hydroxylated α-Al$_{2}$O$_{3}$(0001) (5.1 terminal OH/nm², 5.1 bridging OH/nm²), C atom (in C6H8N, which has no bond to the surface; bonded to 2 C and N) of reacted aniline (turned into C6H8N (with H from the slab, with no bond to the surface)), coverage 0.73 per nm² by r²SCAN+rVV10 (remark: other products may be lower) => bonded C–C distance 1.39 Å, length of the C–N bond 1.45 Å, height above the topmost non-hydrogen atom of the adsorbate-free surface 2.3 Å
cubic diamond (carbon), S–C complex ($\mathrm{S_{C}}$–$\mathrm{C_{i}}$), charge +2, C1 symmetry by r2SCAN => shortest C–C bond length at the defect 1.301 Å, total spin moment m$_{spin}$ 0 μB
4H-SiC in P63mc, C on Si's site next to a vacancy of Si, 4H polytype, charge -2, Cs symmetry by r2SCAN (remark: the ground state's spin is unsure; further local modes may be missing) => shortest C–C bond length at the defect 1.571 Å, total spin moment m$_{spin}$ 2 μB